Calculated properties

- monoclinic O2RbSb(110) surface (space group C2/c), outermost layer Rb, subsurface O: r2SCAN meta-GGA outward shift δz of outer Rb atoms with respect to mid-slab -0.14 Å
- Ba3Sc2O7 (space group I4/mmm), (001) surface, ending in O over Ba: r2SCAN meta-GGA outward shift δz of outer O atoms with respect to mid-slab -0.02 Å
- rhombohedral CuGdO2(11-20) surface (space group R-3m), outermost layer CuGdO2, subsurface CuGdO2: r2SCAN meta-GGA outward shift δz of outer O atoms with respect to mid-slab -0.13 Å, outward shift δz of outer Cu atoms with respect to mid-slab -0.19 Å, outward shift δz of outer Gd atoms with respect to mid-slab -0.18 Å
- Zr2CoH5 (space group P4/ncc), (100) surface, ending in H over Zr: r2SCAN meta-GGA outward shift δz of outer H atoms with respect to mid-slab -0.06 Å
- monoclinic O4TiV(10-1) surface (space group P2_1/c), outermost layer 2 O, subsurface TiV: r2SCAN+U outward shift δz of outer O atoms with respect to mid-slab 0.05 Å
- Cu2ZnSiS4 (space group Pmn21), (110) surface, ending in ZnS over CuS: r2SCAN meta-GGA outward shift δz of outer S atoms with respect to mid-slab 0.11 Å, outward shift δz of outer Zn atoms with respect to mid-slab -0.61 Å
- pseudowollastonite-type strontium germanate(11-1) surface (space group C2/c), outermost layer O, subsurface GeO, O and 2 Sr: r2SCAN meta-GGA outward shift δz of outer O atoms with respect to mid-slab -0.15 Å
- monoclinic Al10Ba3GeO20(010) surface (space group C2/m), outermost layer 2 O, subsurface 2 Al: r2SCAN meta-GGA outward shift δz of outer O atoms with respect to mid-slab -0.01 Å